Computed values

## monoclinic Ru2O5 (ruthenium oxide) [No. 15]
BLYP results
density of states within about 0.4 eV of the Fermi level: 0.641 states/eV per atom

## CrPd14Te [P4/mmm], neutral Pd vacancy (site 1 of 5), 32-atom cell
OFR2 results
density of states within about 0.4 eV of the Fermi level: 1.251 states/eV per atom
spin polarisation near the Fermi level: 16.90 %
largest spin moment on one atom: 3.276 μB

## orthorhombic Pt3Ge2 (platinum germanide) [No. 63], Ta dopant on a Ge site (7-fold site), 1 in 12
PBEsol results
density of states within about 0.4 eV of the Fermi level: 0.380 states/eV per atom

## rhombohedral intermetallic SrCa2Mg9 [No. 166], Sc dopant on a Ca site, 1 in 8
HSE06 results
density of states within about 0.4 eV of the Fermi level: 0.515 states/eV per atom

## hexagonal intermetallic PdAg [No. 187], neutral Ag-on-Pd antisite defect, 36-atom cell
rev-vdW-DF2 results
density of states within about 0.4 eV of the Fermi level: 0.479 states/eV per atom

## trigonal intermetallic Ta2W9Mo [No. 164]
r2SCAN+D3(BJ)-ATM results
density of states within about 0.4 eV of the Fermi level: 0.372 states/eV per atom

## In2HgTe2 [P-1]
r2SCAN results
density of states within about 0.4 eV of the Fermi level: 0.342 states/eV per atom

## monoclinic TiTe3 (titanium telluride) [No. 11]
SCAN+rVV10 results
density of states within about 0.4 eV of the Fermi level: 0.342 states/eV per atom

## Sc10Ag8SnSi [I4/mmm]
HSE06 results
density of states within about 0.4 eV of the Fermi level: 0.604 states/eV per atom
energy of mixing from Sc5Ag4Si and Sc5Ag4Sn in the P4/mmm structure: 11.40 meV/atom

## monoclinic intermetallic Cu8In3Sn [No. 8]
SG4 results
density of states within about 0.4 eV of the Fermi level: 0.224 states/eV per atom

## C15 Mg2Th, La dopant on a Th site, 1 in 8
PBEsol results
density of states within about 0.4 eV of the Fermi level: 0.985 states/eV per atom

## orthorhombic La2InGe (lanthanum indium germanide) [No. 38]
r2SCAN+SOC results
density of states within about 0.4 eV of the Fermi level: 0.802 states/eV per atom

## IrO2 [Pa-3], Se substituting for Ir, 12.5% Se
r2SCAN results
density of states within about 0.4 eV of the Fermi level: 0.550 states/eV per atom

## monoclinic intermetallic TiAl2 [No. 10]
MS-PBEl results
density of states within about 0.4 eV of the Fermi level: 0.446 states/eV per atom

## monoclinic Mo2V2S3Se5 [No. 6], Ta dopant on a vanadium site (site 2 of 2), 1 in 4
PBEsol results
density of states within about 0.4 eV of the Fermi level: 0.544 states/eV per atom

## AgAu3Cu2Ga4 [Amm2]
BEEF-vdW results
density of states within about 0.4 eV of the Fermi level: 0.298 states/eV per atom

## cubic intermetallic Gd4RhIn [No. 216], neutral Rh monovacancy, 24-atom cell
PBEsol results
density of states within about 0.4 eV of the Fermi level: 1.871 states/eV per atom
spin polarisation near the Fermi level: -43.44 %
net spin moment of the cell: 116.7 μB
largest spin moment on one atom: 7.241 μB

## cubic ScHf3N4 (scandium hafnium nitride) [No. 221]
PBEsol results
density of states within about 0.4 eV of the Fermi level: 0.276 states/eV per atom

## Zr5AgIn4 [P4/mmm]
SOGGA11 results
density of states within about 0.4 eV of the Fermi level: 0.677 states/eV per atom

## tetragonal intermetallic La2Rh4InSn3 [No. 115], neutral Rh self-interstitial, 30-atom cell
r2SCAN results
density of states within about 0.4 eV of the Fermi level: 0.550 states/eV per atom

## VFeIrRh [I-4m2]
r2SCAN results
remark: doubtful
density of states within about 0.4 eV of the Fermi level: 0.752 states/eV per atom
largest spin moment on one atom: 3.154 μB

## cubic intermetallic RhZn7 [No. 225], Ir dopant on a Rh site, 1 in 4
LDA results
density of states within about 0.4 eV of the Fermi level: 0.333 states/eV per atom

## hexagonal Hf3B2Bi [No. 194], neutral Hf self-interstitial, 36-atom cell
LDA results
density of states within about 0.4 eV of the Fermi level: 0.472 states/eV per atom

## ThSi2-type YSi2 [No. 141], Gd dopant on an Y site, 1 in 10
PBEsol+SOC results
density of states within about 0.4 eV of the Fermi level: 0.459 states/eV per atom
net spin moment of the cell: 6.7 μB
largest spin moment on one atom: 6.677 μB
largest orbital moment on one atom, in size: 0.092 μB